Calculated properties

Formula, System, Theory, Remark, Result
TiN(100) (clean surface), "reaction Co(CO)3(NO) → Co(CO)2(NO)* + CO*, 1.16 nm² surface unit cell", RPBE//r2SCAN+rVV10, "r2SCAN+rVV10 missed its lab check on barriers; from a constrained structure, not a true saddle; its electronic state is in doubt; the adsorbed molecule has a nearly broken bond", activation energy E_a referenced to the adsorbed state 0.54 eV
"methylated amorphous SiO2 (a model of SiOCH), with 2.8 Si-CH3 and 1.4 OH per nm², carrying the product of O-H* + Ru(EtCp)(NC4H4) → O-Ru(EtCp)* + pyrrole", "reaction Ru(EtCp)* + H2 → RuH(EtCp)* + H* (with that H on an atom that held the fragment), 1.45 nm² surface unit cell", optB88-vdW//r2SCAN+rVV10, not checked against measurements; one patch of a glass that a learned potential made; the reference surface relaxed to a lower form; the slab may have a lower form, activation energy E_a referenced to the adsorbed state 1.12 eV; ΔE‡ relative to the separated reactants 0.64 eV; ΔE_r for forming the adsorbed products from the non-interacting reactants 0.57 eV
hydroxylated monoclinic HfO2(-111) slab with a terminal OH density of 2.3 nm⁻² and a bridging OH density of 2.3 nm⁻², "reaction O-H* + RuCp2 → O-Ru(C5H5)* + CpH (RuCp2 = bis(cyclopentadienyl)ruthenium), 1.31 nm² surface unit cell", r2SCAN+rVV10, this method missed its lab check on barriers; the reference surface relaxed to a lower form, activation energy E_a referenced to the adsorbed state 1.96 eV; ΔE‡ relative to the separated reactants 1.11 eV
"bare (010) surface plane of NiSi (Pnma indexing, shortest cell edge along b)", "reaction HfCp(NMe2)3 → Hf(NMe2)3* + C5H5* (with further changes of bonds; HfCp(NMe2)3 = (cyclopentadienyl)tris(dimethylamido)hafnium), 1.13 nm² surface unit cell", r2SCAN+rVV10, this method missed its lab check on barriers; a lower path may exist; crowded by its periodic images; other bonds change too; the slab has a lower form, activation energy E_a referenced to the adsorbed state 1.53 eV; ΔE‡ relative to the separated reactants -0.79 eV